First-principles data

Q: What does PBEsol give for Fe7Al2 in P-3m1?
A: The bulk resistivity at room temperature is 26.0 μΩ·cm.

Task: estimate the r2SCAN result for HfCo2Si2 in I4/mmm.
Answer: bulk resistivity at room temperature 12.0 μΩ·cm

Q: What does r2SCAN give for ruthenium trioxide in P6322?
A: The bulk resistivity at room temperature is 39.0 μΩ·cm.

Task: estimate the PBEsol + SOC result for Mg2Rh4GaSn in P4/mmm.
Answer: bulk resistivity at room temperature 4.2 μΩ·cm